Calculated properties

When tetragonal AuCu2Rh (#123) is calculated with OFR2, the ΔEf is 0.1 eV per atom.
When monoclinic Hf2S2Se3TeZr (#8) is calculated with PET-MAD-S 1.6 (machine-learned potential) (remark: doubtful: it includes the strain energy of another functional's geometry), the ΔEf is -1.6 eV per atom.
We ran PET-MAD-S 1.6 (machine-learned potential) on tetragonal Al3AsP2 (#119) and found that its ΔEf is -0.7 eV per atom.
When La4Pb3SiO4 (I4mm) is calculated with r2SCAN, the ΔEf is -2.3 eV per atom.